Calculated properties

Crystal & System & Theory & Remark & Result \\
\hline
boundary diffusion of Ge in fcc Rh along the Σ11 (113)[1-10] symmetric tilt boundary & - & DFT (PBEsol) & the same calculation in r2SCAN missed its lab check & activation energy including any defect formation (along [1-10]) 2.63 eV; activation energy including any defect formation (along [33-2]) 3.25 eV; activation energy in the easiest direction minus the bulk's -0.81 eV; activation energy in the easiest direction minus the bulk's, plus the segregation energy -1.13 eV \\
shorted metal/ferroelectric/metal capacitor with a tetragonal PbTiO3 (001) film (space group P4mm) between a SrO-ended SrRuO3(001) bottom contact and a Pd(001) top contact & 17 cation planes thick, ending in TiO2, cubic perovskite SrRuO3 and fcc Pd strained to fit the film, abrupt single-domain model & PBEsol on r2SCAN+rVV10 geometries & not checked against measurements; sensitive to spin; a band edge is near the Fermi level in r2SCAN+rVV10, so carriers may spill into the film; carriers spilled into the film in r2SCAN+rVV10, so barriers and fields reflect a pinned band edge, not the interface; such voltages were far off in lab checks, mostly with the wrong sign & built-in voltage (top electron barrier minus bottom, at zero displacement field) -0.30 V \\
initially bare Nb(110), after adsorbing 3.3 O per nm² & reaction O(g) → O(surface), 0.92 nm² cell & RPBE//r2SCAN+rVV10 & r2SCAN+rVV10 missed its lab check & mean reaction energy (from zero up to this coverage) -7.42 eV \\
amorphous multicomponent oxide with In, Ga and Zn cations in a mole ratio of 1:1:4 & O atom (bonded to 1 Ga and 3 Zn at 1.86 to 2.05 Å), defect-free, melt-quenched sample 5 & r2SCAN with semicore states & such values missed their lab check; a learned potential made the glass & quadrupole coupling C_Q of ¹⁷O -2.43 MHz \\